Q: What does PBEsol+DMFT give for Mg substituting for V in L10 VIr (P4/mmm) (1 in 16)?
A: The maximum dynamically screened moment of a d shell in the paramagnetic state is 0.340 μ_B and the highest instantaneous on-site magnetic moment of the d electrons is 1.882 μ_B.